Computed values

Formula	Space group	System	Theory	Remark	Result
amorphous InGaZnO4 of low density (4.75 g/cm³)	-	In atom (bonded to 5 O; 3.84 Å from the defect) at interstitial H (charge +1; as a hydroxyl; nearest metals Ga at 2.4 Å, Zn at 2.6 Å, Ga at 3.2 Å, In at 3.2 Å and Ga at 3.4 Å)	r2SCAN	such values missed their lab check, which had only other elements; a learned potential made the glass; includes a lasting rearrangement of the glass	quadrupole coupling C_Q of ¹¹⁵In 231 MHz; field-gradient asymmetry η 0.78
reaction RuO(tmm)* → Ru(tmm)* + O* on Ru(10-11)	-	tmm: trimethylenemethane	optB88-vdW//rev-vdW-DF2	this method puts whole depositions too far uphill	reaction energy (each species adsorbed separately) -0.12 eV
beta-Si3N4	P63/m	B on Si's site next to interstitial H, in its lowest form at each charge	HSE06	the pair may not be bound; not checked against measurements	transition level above valence band (0/-2) 4.10 eV; pressure coefficient of the transition level's height above the valence band (0/-2) 3 meV/GPa; pressure coefficient of the transition level's depth below the conduction band (0/-2) 10 meV/GPa
monoclinic HfO2	P2_1/c	Ta_Hf-C_O pair, C1-symmetric defect at the 4-fold O site, q = -2	PBEsol at r2SCAN's lattice	-	bond length C-Ta (at the defect) 2.013 Å
CHCHCHCHCHC on Rh(111)	-	-	r2SCAN+rVV10//rev-vdW-DF2	the same calculation in rev-vdW-DF2 missed its lab check; the slab's lower magnetic state isn't used	formation energy (against CH4(g) and H2(g)) 5.60 eV
gas-phase reaction RuI3 → RuI2 + I	-	-	r2SCAN+rVV10//PBE0-D3(BJ)	not checked against measurements; spin-orbit coupling is treated only roughly	reaction enthalpy at 298 K 198.0 kJ/mol
α-quartz SiO2	P3_221	O_i-C_Si pair, charge +1, C1 symmetry, local vibrational mode: the highest of 2	RPBE at r2SCAN's lattice	its lab check passed, but had no case like this	harmonic wavenumber 1475 cm-1
AlO_ads → Al_ads + O_ads on the (110) surface of molybdenum	-	-	harmonic transition-state theory on r2SCAN+rVV10//rev-vdW-DF2	the same calculation in rev-vdW-DF2 missed its lab check on barriers; the saddle has no imaginary mode on a rigid slab	log10 of the forward rate constant in s⁻¹ (200 °C) 10.3; log10 of the forward rate constant in s⁻¹ (300 °C) 10.7; log10 of the forward rate constant in s⁻¹ (400 °C) 11.0; log10 of the backward rate constant in s⁻¹ (300 °C, per site at unit coverages) 7.9